DFT results

Task: estimate the r²SCAN+U result for BaMnO2Cl in No. 63.
Answer: principal component of the electric field gradient at the barium site -4.30 ×10²¹ V/m², barium electric field gradient (EFG) asymmetry parameter 0.94, magnitude of the Ba quadrupole coupling constant 24.5 MHz, highest ν_NQR(Ba) 14.0 MHz, principal component of the electric field gradient at the manganese site 10.9 ×10²¹ V/m² and manganese electric field gradient (EFG) asymmetry parameter 0.15